Crystal & Symmetry & Functional & Atomic volume [Å³ per atom] \\
\hline
rhombohedral CdMg₃Rh₄ & R3̄m, #166 & r²SCAN & 15.2 \\
tetragonal Nb₄SiZn & P4/mcc, #124 & r²SCAN & 16.5 \\